Computed values

1. Ga3AlPSb3 in Cm: GGA-PBEsol (remark: without LO-TO splitting) ω<sub>max</sub>(Γ) 386 cm^-1